DFT results

| compound | system | method | remark | result |
|---|---|---|---|---|
| amorphous HfO2 with 6.7 OH per nm² | reaction [C4H7O2]* + HfCl4 → Cl* + [C4H7O2]HfCl3* at a full inhibitor layer of butanoic acid (bound by nPrCOOH + OH* → C4H7O2* + H2O; 5.0 per nm²), 1.19 nm² cell | optB88-vdW//r2SCAN+rVV10 | not checked against measurements; a higher saddle may lie on the way; an unconfirmed saddle; one patch of a glass that a learned potential made | apparent barrier (transition state vs. separated reactants) 0.07 eV; activation energy Ea referenced to the adsorbed state 0.70 eV |
| clean (110) facet of W | reaction [C5H14NSi]* + Si(OH)(OtBu)3 → OH* + [C5H14NSi]Si(OtBu)3* (Si(OH)(OtBu)3 = tris(tert-butoxy)(hydroxy)silane) at a full inhibitor layer of (dimethylamino)trimethylsilane (bound by SiMe3(NMe2) → SiC5H14N* + ½ H2; 2.0 per nm²), less one molecule per cell,, simulation cell cross-section 1.48 nm² | rev-vdW-DF2//r2SCAN+rVV10 | not checked against measurements; from a constrained structure, not a true saddle | apparent barrier (transition state vs. separated reactants) 2.45 eV; activation energy Ea referenced to the adsorbed state 3.71 eV |
| clean (0001) facet of Ru | reaction Ru(acac)2(CO)2 → Ru(acac)2(CO)* + CO* (Ru(acac)2(CO)2 = bis(acetylacetonato)dicarbonylruthenium) at a full inhibitor layer of butanethiol (bound by BuSH → C4H9S* + ½ H2; 5.7 per nm²), less one molecule per cell,, simulation cell cross-section 1.57 nm² | optB88-vdW//r2SCAN+rVV10 | not checked against measurements; a higher saddle may lie on the way; from a constrained structure, not a true saddle; the inhibitors move aside, over an unknown barrier | apparent barrier (transition state vs. separated reactants) 1.93 eV; activation energy Ea referenced to the adsorbed state 2.99 eV; shift of the transition-state energy by the inhibitor, inhibited less uninhibited surface, each at its best site 4.80 eV |
| uncovered cubic TaN(100) in a distorted form | reaction HfCl4 → HfCl3* + Cl* at a full inhibitor layer of ethanol (bound by EtOH → C2H5O* + ½ H2; 7.8 per nm²), simulation cell cross-section 1.54 nm² | r2SCAN+rVV10 | not checked against measurements; from a constrained structure, not a true saddle; its electronic state is in doubt; the ideal slab's distortion is peculiar to this cell | apparent barrier (transition state vs. separated reactants) 3.14 eV; activation energy Ea referenced to the adsorbed state 3.52 eV |
| a-SiO2 (4.1 OH/nm²) | reaction O-H* + RuCpEt(CO)2 → O-RuEt(CO)2* + CpH (RuCpEt(CO)2 = dicarbonyl(cyclopentadienyl)(ethyl)ruthenium) at a full inhibitor layer of acetic acid (bound by AcOH + OH* → C2H3O2* + H2O; 3.4 per nm²), less one molecule per cell,, simulation cell cross-section 1.45 nm² | ωB97M-V//r2SCAN+rVV10 | not checked against measurements; one patch of a glass that a learned potential made; the slab has a lower form | apparent barrier (transition state vs. separated reactants) 1.14 eV; activation energy Ea referenced to the adsorbed state 1.93 eV; shift of the transition-state energy by the inhibitor, inhibited less uninhibited surface, each at its best site 0.55 eV; reaction energy to the adsorbed products, relative to the separated reactants 0.29 eV; net reaction energy with reactants and products at infinite separation 1.25 eV |
| TiN(100) (clean surface) | reaction Ru(chd)(CO)3 → Ru(chd)(CO)2* + CO* (Ru(chd)(CO)3 = tricarbonyl(1,3-cyclohexadiene)ruthenium) at a full inhibitor layer of ethanol (bound by EtOH → C2H5O* + ½ H2; 6.7 per nm²), less one molecule per cell,, simulation cell cross-section 1.78 nm² | optB88-vdW//r2SCAN+rVV10 | not checked against measurements; an unconfirmed saddle | apparent barrier (transition state vs. separated reactants) 0.95 eV; activation energy Ea referenced to the adsorbed state 1.81 eV; shift of the transition-state energy by the inhibitor, inhibited less uninhibited surface, each at its best site 1.70 eV |
| clean (110) facet of Mo | reaction Ta(NtBu)(NMe2)3 → Ta(NtBu)(NMe2)2* + NMe2* (Ta(NtBu)(NMe2)3 = (tert-butylimido)tris(dimethylamido)tantalum) at a full inhibitor layer of (dimethylamino)trimethylsilane (bound by SiMe3(NMe2) → SiC5H14N* + ½ H2; 2.0 per nm²), less one molecule per cell,, simulation cell cross-section 1.54 nm² | rev-vdW-DF2//r2SCAN+rVV10 | not checked against measurements | apparent barrier (transition state vs. separated reactants) -1.47 eV; activation energy Ea referenced to the adsorbed state 0.77 eV; shift of the transition-state energy by the inhibitor, inhibited less uninhibited surface, each at its best site 1.93 eV; reaction energy to the adsorbed products, relative to the separated reactants -1.96 eV |
| disordered RuO2 layer on Ru(0001), with 3.8 OH per nm² (a model of ruthenium's native oxide) | reaction [C5H5N]* + Ru(tmm)(CO)3 → [C5H5N]Ru(tmm)(CO)2* + CO (Ru(tmm)(CO)3 = tricarbonyl(trimethylenemethane)ruthenium) at a full inhibitor layer of pyridine (bound by pyridine → pyridine*; 1.9 per nm²), less one molecule per cell,, 1.57 nm² cell | rev-vdW-DF2//r2SCAN+rVV10 | not checked against measurements; from a constrained structure, not a true saddle; its electronic state is in doubt; one patch of a glass that a learned potential made; other bonds change too | apparent barrier (transition state vs. separated reactants) 1.86 eV |
| bare Cu(100) | reaction [C6H6N]* + MoCl5 → Cl* + [C6H6N]MoCl4* at a full inhibitor layer of aniline (bound by aniline → C6H6N* + ½ H2; 3.9 per nm²), 1.01 nm² cell | optB88-vdW//r2SCAN+rVV10 | not checked against measurements; the top may be a constrained point on the way into the layer | apparent barrier (transition state vs. separated reactants) 0.84 eV |
| a-Al2O3 (7.2 OH/nm²) | reaction O-[C4H12NSi]* + MoO2(acac)2 → O-MoO(acac)2(O[C4H12NSi])* (MoO2(acac)2 = bis(acetylacetonato)dioxomolybdenum) at a full inhibitor layer of bis(dimethylamino)dimethylsilane (bound by SiMe2(NMe2)2 + H* → SiC4H12N* + C2H7N; 1.8 per nm²), simulation cell cross-section 1.11 nm² | ωB97M-V//r2SCAN+rVV10 | not checked against measurements; one patch of a glass that a learned potential made; the slab has a lower form | apparent barrier (transition state vs. separated reactants) 1.97 eV; reaction energy to the adsorbed products, relative to the separated reactants -0.61 eV |
| Si(100)(2×1) saturated with one OH/H pair per dimer (all OH on one side of the row) | reaction Ru(tmm)(CO)3 → Ru(tmm)(CO)2* + CO (Ru(tmm)(CO)3 = tricarbonyl(trimethylenemethane)ruthenium) at a full inhibitor layer of (dimethylamino)trimethylsilane (bound by SiMe3(NMe2) + H* → SiC3H9* + C2H7N; 3.4 per nm²), less one molecule per cell,, simulation cell cross-section 1.18 nm² | HSE06-D3(BJ)//r2SCAN+rVV10 | not checked against measurements; from a constrained structure, not a true saddle | apparent barrier (transition state vs. separated reactants) 1.24 eV; activation energy Ea referenced to the adsorbed state 2.02 eV; shift of the transition-state energy by the inhibitor, inhibited less uninhibited surface, each at its best site 0.09 eV |